Compound; Space group; Theory; Remark; net magnetization [μB per atom]
ordered Cd0.8Zn0.2Te; R3m; r²SCAN; -; 0.00
CuInGeS4; I-4; r2SCAN+rVV10; -; 0.00
La2Zn5Pb; Cmcm; r²SCAN; -; 0.00
ordered PbSn0.125Ge0.875F6; P-1; PBE0; -; 0.00
LiBiSiO4; Pna21; r²SCAN; -; 0.00
Ba16ThTi7Se32; Cm; HSEsol; -; 0.00
La3MgN; Pm-3m; r²SCAN; -; 0.00
K2NiF4-type Ca2SiO4; I4/mmm; r2SCAN+U; -; 0.00
HoIrCu; Imma; r²SCAN; 4f moments left out; 0.00
BaRuGa3; Pm-3m; GGA-PBEsol; -; 0.00
Zr2Ir; Pnma; r²SCAN; -; 0.00
TmTaC2; R-3m; r²SCAN; 4f moments left out; 0.00
CaYBiSe4; Pnma; HSE; -; 0.00
Sr3AgO4; Pm-3m; r²SCAN; -; 0.00
Fe6AlGe; P4/mmm; r²SCAN; -; 1.43
Pr15TmI16O80; C2; r²SCAN; 4f moments left out; 0.00
huntite-type lanthanum iron borate; -; r2SCAN+U; -; 0.00
Sr16RuV7O32; C2/m; r2SCAN+U; -; 0.00
In2Ti2O7; Fd-3m; r2SCAN+rVV10; -; 0.00
Cu15Al4Sn; P4/mmm; r²SCAN; -; 0.00
NaHf3Te6; P-3m1; rev-vdW-DF2; -; 0.00
Li2PdAl; F-43m; GGA-PBEsol; -; 0.00
GaAs3O6; Cmc21; r2SCAN+U; -; 0.00
LaNi2In2; C2/m; r²SCAN; -; 0.00
orthorhombic CoTe2; Pnnm; r2SCAN+rVV10; -; 0.33
RhAg8; I4/mmm; r²SCAN; -; 0.00
rock-salt SrSe; Fm-3m; r2SCAN+rVV10; -; 0.00
arsenic pentaselenide; Fdd2; r2SCAN+rVV10; -; 0.00
Ca3Ni2In3; C2/m; r²SCAN; -; 0.00
N2S3O; Cc; r2SCAN+rVV10; -; 0.00
Sc5SeS4; R-3m; r²SCAN; -; 0.00
CaFe2O4-type BaLa2O4; -; r²SCAN; -; 0.00